First-principles data

Si(100)-(2×1), with one F on each dimer atom, recoil ejection of Si from the surface, kick along the outward normal to the Si atom, which has 4 Si-Si bonds to the surface and lies 2.71 Å below the highest atom, 1.18 nm² cell at 0 K, one trajectory after a recoil of 13.61 eV by r2SCAN molecular dynamics => kinetic energy of the silicon atom's motion normal to the surface at 55.36 fs into the trajectory 2.97 eV, kinetic energy of the silicon atom's motion normal to the surface at 67.39 fs into the trajectory 2.39 eV, kinetic energy of the silicon atom's motion normal to the surface at 78.66 fs into the trajectory 1.90 eV, kinetic energy of the silicon atom's motion normal to the surface at 93.81 fs into the trajectory 1.56 eV, kinetic energy of the silicon atom's motion normal to the surface at 110.54 fs into the trajectory 1.32 eV
a free-standing (001) film of 6 cation layers cut from antipolar orthorhombic (Pbca) ZrO2, indexed on a 10.1 × 5.3 × 5.1 Å cell, bare, doped with 1 Al for Zr and 1 interstitial H per 53 Å² cell, dopants in the second cation layer by r2SCAN+rVV10 (remark: this method missed its lab check; includes a lasting rearrangement of the host; includes a lasting rearrangement of the host with the dopants in the middle; includes a rearrangement of a face with the dopants in the middle) => Al segregation energy with respect to the middle of the slab (negative values favor segregation) -1.134 eV per Al
(0001) face of beta-Si₃N₄ carrying 6.0 NH₂ sites and 6.0 NH sites per nm², band of the antisymmetric deformation of CH3 bonded to N (4 modes per cell) at the reacting site after the step N-Hf(NH2)(NMe2)2* + NH3 → N-Hf(NH2)2(NMe2)* + HNMe2 (earlier: Hf(NMe2)4 binds at N-H and loses NMe2 as HNMe2, then NH3 replaces the grafted group's NMe2 with NH2, releasing HNMe2), 1.5 nm² per periodic cell by rev-vdW-DF2 (remark: not checked against measurements; the product may have lower forms) => surface-normal component of the infrared intensity per cell 4.7 km/mol
CoCp(CO)2 adsorbed on Si-terminated CoSi2(111) precovered with 6.1 I per nm², slab cell with a surface area of 1.49 nm² by optB88-vdW//rev-vdW-DF2 (remark: the search may have missed a lower arrangement of the layer; a rough estimate, and no saddle; the path's top lies elsewhere) => energy required to push the molecule through the adsorbed layer, relative to the gas 0.82 eV
gas-phase adduct of Pt(CH₃O)(CH₃)(CO)₂ with CH₃OH preceding protonolysis to Pt(CH₃O)₂(CO)₂ and CH₄, spin multiplicity 1 by ωB97M-V//ωB97X-D3(BJ) (remark: not checked against measurements) => 298 K enthalpy referenced to the isolated reactants -36.2 kJ mol⁻¹
Sn(NMe2)4 adsorbed on bare θ-TaN(0001), ending in Ta, adsorbed without dissociation, 1.12/nm² by rev-vdW-DF2 (remark: the surface is metastable, as it has a lower form; at best metastable, as a reacted form is lower in r2SCAN+rVV10) => shortest adsorbate–surface H–Ta distance 2.29 Å
dissociation of adsorbed CoH(PF₂) into adsorbed Co(PF₂) and H on the Al/Co-terminated CoAl(110) surface by harmonic transition-state theory on optB88-vdW//rev-vdW-DF2 (remark: the same calculation in rev-vdW-DF2 missed its lab check on barriers; a ligand is bound by another atom than usual) => log10 of the site-normalized backward rate constant in s⁻¹ at unit coverages, 300 °C 11.4
hexagonal Ru (ruthenium metal) (P6₃/mmc), substitutional-interstitial Al-B pair (Al on the Ru site), 96-site supercell, pair separation 3.56 Å, 2 common host neighbors, B coordinated by 6 Ru by r2SCAN meta-GGA (remark: not checked against measurements; the interaction reaches far, so further shells and periodic images may matter) => pair binding energy (positive when binding is favorable) 0.090 eV
trigonal Ni₂Al₃ (P3̄m1), Ar interstitial (Arᵢ), ground-state site, Ar next to 4 Al and 1 Ni, Al/Ni displaced from lattice positions by r2SCAN meta-GGA => Bader charge on Ar -0.35 e, Ar Bader volume 17.7 Å^3
the aqueous cleavage of the Si-O bond of Si(OSiH3)(OH)2-OSiH3 (a cluster model of SiO2) by OH⁻, 2 further explicit waters, etchant at 1 mol/L, associative path by ωB97M-V/SMD//B3LYP-D4 (remark: this method missed its lab check; the change with temperature is unreliable) => Gibbs free energy barrier at 80 °C (largest rise from the reactants or any preceding minimum) 54.9 kJ mol⁻¹, log10 of the reaction rate per bond in 1/s from the Eyring equation at 80 °C with 1 M etchant 4.7
α-cristobalite SiO2(101) with 4.9 F per nm², etch step (*O)SiF3 + Cl(g) → *O• + SiClF3(g) (Cl• breaking the last Si-O back bond, from the Si side; once the site has reacted with 2 HF), 1.63 nm² cell by r2SCAN+rVV10 (remark: without the halogen atom's spin-orbit coupling) => ZPVE correction to the saddle-point energy relative to isolated reactants -0.03 eV, zero-point vibrational energy correction to the adsorption energy before reaction 0.02 eV, ΔZPE of reaction (separated reactants → separated products) -0.04 eV
aqueous [La(C5H7O2)(OH)(H2O)4]⁺, distorted pentagonal bipyramidal, singlet, ligand bound by 2 carbonyl O; ligand, in any protonation state: acetylacetonate by B3LYP-D4/C-PCM with no outer waters => r(O–H) for the most positive H 0.970 Å, ZPE 561.2 kJ mol⁻¹, CN_La 7
GaN (gallium(III) nitride), complex of a vacant N site and a Sc-for-Ga substitution (Va_{N}–Sc_{Ga}), charge +2, spin 1/2, about Cs symmetry, nucleus: N with 4 Ga at 1.90 to 1.98 Å, 3.73 Å from the atom with the most spin, mean of 4 alike by HSE06 hybrid DFT => ¹⁴N isotropic hyperfine coupling constant 5.82 MHz, dipolar hyperfine coupling T of ¹⁴N (A∥ = A_iso + 2T) 1.77 MHz, CQ(¹⁴N) 0.73 MHz, quadrupole asymmetry parameter 0.59, Voronoi atomic spin population ρ 0.034 electrons, atomic s spin population ρs (PAW sphere) 0.002 electrons
sinoite (disilicon dinitride oxide), complex of a B-for-Si substitution and a B-for-Si substitution (B_{Si}–B_{Si}), energetically preferred configuration in each charge state by HSE06 hybrid DFT (remark: the pair may not be bound; not checked against measurements) => relaxation volume in charge state -2 with the Fermi level at the valence band maximum -13.9 Å^3, relaxation volume at charge -2, Fermi level at the bottom of the conduction band -32.4 Å^3, dE_f/dε_∥ ((001) biaxial strain, tension positive, charge state -2, EF = E_VBM) 205 meV/%, dE^f/dε under [100] uniaxial tension, charge state -2, EF = EV 45 meV/%
Hf(NH₂)F₂* → Hf(HF)(NH)F* on Hf/N-terminated HfN(100) by RPBE//rev-vdW-DF2 (remark: no saddle, and the path may rise further) => maximum energy along the proposed reaction path, relative to the adsorbed reactant 2.90 eV
N at the bcc W Σ13 (510)[001] symmetric tilt boundary, Γ = 1/0.77 atoms/nm² by RPBE (remark: only its sign in r2SCAN was checked against measurements) => change in ideal work of separation per segregant atom, Rice-Wang thermodynamic model, segregant at its most favourable site on either fracture surface (negative if embrittling) -1.22 eV
the reaction SiHI2* → SiI2* + H* on Si-terminated Mo3Si(110) precovered with 14.8 F per nm², 1.35 nm² cell by optB88-vdW//rev-vdW-DF2 (remark: not checked against measurements; the surface itself rearranges; the layer rearranges into a higher form than its reference, and a lower one may exist; the layer rearranges into a lower form than its reference; the layer has a lower arrangement that the search missed; may include a further rebuilding of the surface) => reaction energy relative to isolated adsorbed species, without coadsorbate interactions -0.36 eV
a-In-Zn-O (cation ratio In:Zn = 1:1), O atom (bonded to 1 In and 2 Zn; to 2 In and 2 Zn without the defect; 2.34 Å from the defect) at interstitial H (charge +1; as a hydroxyl; nearest metals In at 2.6 Å, In at 2.6 Å, In at 2.8 Å, Zn at 2.9 Å and Zn at 3.1 Å) by LAK on r2SCAN geometries (remark: such values missed their lab check; a learned potential made the glass) => C_Q(¹⁷O) 3.41 MHz
HF + SiF₃(OAl(OH)₂(H₂O)) → SiF₄ + Al(OH)₃(H₂O) (in water), in pure water, 1 M undissociated molecules, continuum solvation only by DLPNO-CCSD(T)/CBS//B3LYP-D4 plus ωB97M-V/SMD solvation (remark: checked against only a few measurements; the continuum hydrates HF too weakly) => ΔrG(25 °C) 14.5 kJ mol⁻¹
hydrogen interstitial (H_i) in amorphous Sn-Zn oxide with Sn:Zn = 2:1, per-site values, averaged by HSE06 hybrid DFT (remark: a learned potential made the glass; probably too shallow; leaves out levels buried in the valence band, so may be too shallow) => filled Kohn-Sham level of H relative to the conduction band minimum, charge -1 -1.77 eV
OH-terminated m-ZrO₂(1̄11) (4.5 bridging OH nm⁻²), F atom (bonded to H, and to Zr of the surface; donating an H bond to O) of intact adsorbed HF, at a coverage of 0.75/nm² by r2SCAN ΔSCF on r2SCAN+rVV10 geometries (remark: not checked against measurements; at best metastable, as a reacted form is lower) => F 1s binding energy shift relative to F bonded to H in gas-phase HF -4.05 eV, initial-state contribution to the F 1s core-level shift relative to F bonded to H in gas-phase HF -0.78 eV, screening contribution to the F 1s binding energy shift with respect to F bound to H in gaseous HF -3.27 eV
CoCl₂(thf) → CoCl₂ + thf in the gas phase, thf: tetrahydrofuran by B2GP-PLYP-D3(BJ)//ωB97X-D3(BJ) (remark: not checked against measurements) => BDE at 0 K 1.08 eV
amorphous In-Ga-Zn-O (In:Ga:Zn = 4:1:1), O vacancy with one H 4.2 Å away (charge 0; as H on metal; the missing O was bonded to 1 In and 2 Ga; the metals nearest to the vacant site are In at 1.9 Å, Zn at 2.0 Å, In at 2.4 Å, In at 2.5 Å and Ga at 3.4 Å) by HSE06 on r2SCAN geometries (remark: not checked against measurements; a learned potential made the glass; the structure isn't a minimum in HSE06; this form is never the stable one in HSE06) => standard deviation σ of the entire In, Ga and H hyperfine pattern in ESR 380.3 mT, root-mean-square width of the entire electron spin resonance spectrum arising from indium, gallium and hydrogen hyperfine interactions (neglecting the nucleus that broadens it most) 5.9 mT, spin PR (fraction of the ~170-atom supercell) 0.036
bare TiN(100), S atom (bonded to Ti of the surface) of adsorbed atomic S, coverage 0.86 per nm² by r2SCAN+rVV10 (remark: a bond of the surface opens) => S–Ti bond length to the surface 2.14 Å, height above the topmost non-hydrogen atom of the adsorbate-free surface 2.5 Å
the transition state of the gas-phase abstraction SiCl(CH3)3 + SiCl3 → Si(CH3)3 + SiCl4, doublet path by ωB97X-D3(BJ) => length of the breaking Si–Cl bond 2.62 Å, Si–Cl Mayer BO (bond being broken) 0.37, forming Si–Cl bond length 2.26 Å, Mayer bond order of the developing silicon–chlorine bond 0.78
aqueous equilibrium [Cu(C6H5N3)(H2O)2]⁺ + C6H5N3 ⇌ [Cu(C6H5N3)2(H2O)2]⁺, ligand, in any protonation state: benzotriazole by r2SCAN-D4/SMD//B3LYP-D4 with 12 explicit outer waters (remark: the same calculation in ωB97M-V/SMD missed its lab check; the method's mean absolute error on like measurements is 2.9 log units) => log K for binding at 25 °C 4.5
α-AlF₃ (112̄0), reaction Al(NMe2)* + F* + HNMe2(g) → Al(NMe2)2* + HF(g) at a top Al atom (originally bonded to 5 F), 1.39 nm² slab cell by r2SCAN+rVV10 (remark: not checked against measurements; a state may be metastable) => ligand-uptake reaction energy 0.99 eV
amorphous In-Ga-Zn-O (In:Ga:Zn = 2:3:1), In atom (bonded to 6 O; 3.26 Å from the defect) at interstitial H (charge -1; as H on metal; nearest metals Ga at 1.9 Å, Ga at 2.0 Å, In at 2.0 Å, Zn at 2.6 Å and In at 3.3 Å) by LAK on r2SCAN geometries (remark: such values missed their lab check, which had only other elements; a learned potential made the glass; usually not the lowest form at this charge) => C_Q (e²qQ/h) of ¹¹⁵In -284 MHz
reaction of MoHCl₃ with H₂ to form MoH₂Cl₂ and HCl in the gas phase by PW6B95-D3(BJ)//ωB97X-D3(BJ) (remark: the same calculation in ωB97M-V missed its lab check on transition metals' reaction enthalpies) => ΔHr(T = 298 K) 135.0 kJ mol⁻¹
vapor-phase elimination of atomic H from TeH(NiPr₂) to give Te(NiPr₂) by r2SCAN-D4//ωB97X-D3(BJ) (remark: not checked against measurements) => BDE at 0 K 2.31 eV
aqueous [Au(NO3)2]⁻, linear, singlet, ligand bound by 2 O; ligand, in any protonation state: nitrate by B3LYP-D4/C-PCM with no outer waters => Au–O(ligand) bond length 2.053 Å
amorphous In-Ga-Zn oxide (In:Ga:Zn = 3:1:1), O atom (bonded to 2 In and 1 Ga; 2.80 Å from the defect) at an O vacancy with one H 2.1 Å away (charge -1; as H on metal; the missing O was bonded to 1 In and 3 Zn; the metals nearest to the vacant site are Zn at 1.6 Å, Zn at 1.9 Å, In at 2.0 Å, Zn at 2.7 Å and Zn at 3.3 Å) by HSE06 on r2SCAN geometries (remark: such values missed their lab check; a learned potential made the glass; it may ionize in a larger cell; metals trap two of the electrons, and in HSE06 such forms are almost never as stable as charge +1) => C_Q(¹⁷O) 3.17 MHz